With PBEsol, we obtain for cubic Cd$_3$Nb [#221] a bulk modulus of 113 GPa.
With PW91, we obtain for Ga2AlAs3 [I-4m2] a volume of 23.7 Å³/atom.
Calculations on hexagonal TiYO$_3$ [#194] with PBE yield a density of 4.766 g/cm³, a mean distance to the nearest neighbour of 2.057 Å, a lattice constant a of 3.506 Å, a lattice constant c of 12.10 Å and a shortest distance from Ti to another atom of 1.996 Å.
Calculations on orthorhombic PdAg$_2$O$_2$ [#71] ((001) plane strained biaxially by +1.2%) with MACE-MPA-0 (machine-learned potential) yield an energy relative to the unstrained cell of 1.883 meV/atom and a mean in-plane stress, positive in tension of 1.690 GPa.
Calculations on tetragonal Cu$_3$PtAs$_2$ [#115] with WC yield an energy of formation of 0.01 eV/atom.
Calculations on cubic PdNi$_3$Mn$_4$ [#229] with PBE yield a density of states within about 0.4 eV of the Fermi level of 0.788 states/eV per atom and a largest spin moment on one atom of 3.237 μB.
With MACE-MPA-0 (machine-learned potential), we obtain for orthorhombic GaScMgO$_4$ [#74] (remark: without LO-TO splitting) a top optical phonon of 620 cm-1.
With MACE-MPA-0 (machine-learned potential), we obtain for monoclinic AlSc$_3$N$_4$ [#12] (strained +2.25% in shear between [100] and [010]) a lowest optical phonon at the zone centre (negative if imaginary) of 180.5 cm⁻¹.